First-principles data

amorphous InGaZnO4 (cooled at 270 K/ps), O atom (bonded to 2 In and 2 Ga; 3.42 Å from the defect) at interstitial H (charge -1; as H on metal; nearest metals Zn at 1.6 Å, In at 1.8 Å, Zn at 3.0 Å, Ga at 3.2 Å and In at 3.3 Å) / LAK on r2SCAN geometries (remark: such values missed their lab check; a learned potential made the glass; usually not the lowest form at this charge; includes a lasting rearrangement of the glass) / oxygen-17 quadrupolar coupling C_Q -2.89 MHz